Computed values

CoNi3Si4 (R3), Ge dopant on a Si site (Ge_Si) (next to 1 Co, 6 Ni and 6 Si), sublattice concentration 1/16 by GGA-PBE -> a-axis length 6.370 Å, lattice parameter c 7.777 Å, average distance from the impurity site to the 13 nearest atoms 2.613 Å, relative change in volume per atom 0.931 %